Simulation summary

compound, symmetry, system, measured, method, remark, formation energy per atom [eV/atom]
monoclinic Sr4ScNbO8, C2/m, -, -, DFT-PBE, -, -3.02
orthorhombic Ba2PbTi3O9, Cmm2, -, -, DFT-PBEsol, -, -2.95
trigonal RuIr, P-3m1, -, -, MACE-MPA-0 (machine-learned potential), -, -0.01
cubic CrS2 (chromium disulfide), Fd-3m, input structure in space group R-3m, -, SevenNet-l3i5 (machine-learned potential), doubtful: it includes the strain energy of another functional's geometry, -0.54
tetragonal Sr2ZrSnO6, P4/m, -, -, MACE-MPA-0+D3(BJ) (machine-learned potential), -, -2.99
MnS, P63/mmc, -, "MnS (α, Fm-3m): formation enthalpy = -49.5 kcal/mol (298 K)", DFT (LDA), -, -0.62
triclinic Ca2MgH4Sb2O10, P-1, -, -, MACE-MPA-0 (machine-learned potential), -, -1.94
RuPtCuAl3, Pmmm, -, -, PET-OMAD-S (machine-learned potential), -, -0.34